DFT results

DFT (r2SCAN) predicts that Fr2Tl3Pb (C2/c) has a ΔHf of -0.17 eV per atom.